Within HSE06 hybrid DFT, V_N near the Al2SiO5/GaN(0001) interface (4.1 Å into the GaN from interface 1, the Ga face, (0001), of GaN against Al2SiO5, at a site bonded to 4 Ga) (remark: one site in one model; a metastable level; this method missed its lab check) is found to have a trap energy ET − Ev in GaN band-edge reference, vertical transition +2 → +1 of 1.34 eV, a relaxation energy after the vertical transition from charge +2 to +1 of 0.96 eV, a trap energy ET − Ev in GaN band-edge reference, vertical transition +1 → +2 of -0.43 eV, a relaxation energy after the vertical transition from charge +1 to +2 of 0.81 eV and a configuration-coordinate difference ΔQ between the +2 and +1 charge states of 3.7 amu^½ Å.